- amorphous-phase InGaZnO₄, O atom (of a hydroxyl; neighbours Zn at 2.02 Å (which has 5 O), Zn at 2.08 Å (4 O), In at 2.39 Å (6 O); H at 0.979 Å; 0.98 Å from the defect) at interstitial H (charge +1; as a hydroxyl; nearest metals Zn at 2.4 Å, Zn at 2.5 Å, Zn at 2.5 Å, In at 2.7 Å and Ga at 2.9 Å), broadened by 1 eV, energy scale aligned to the experimental peak of ZnO: LAK with a full core hole on r2SCAN geometries (remark: not checked against measurements; a learned potential made the glass) σ_peak (O K-edge absorption, 1st of 2 peaks) 1.20 Mb, oxygen K-edge photoabsorption cross section at peak 2 of 2 1.30 Mb
- alpha-quartz silicon(IV) oxide [P3₂21, no. 154], complex formed by a F dopant on an O site and F at an interstitial site, charge 0, atom: Si with 1 F at 1.59 Å and 3 O at 1.60 Å, 1.6 Å from the defect: r²SCAN ground-state Bader charge of Si 3.24 e, Bader charge difference Δq of Si (defective minus pristine crystal) 0.01 e